[GGA-PBEsol] BaAu3Ga [I4mm, No. 107]: theoretical band gap = 0.00 eV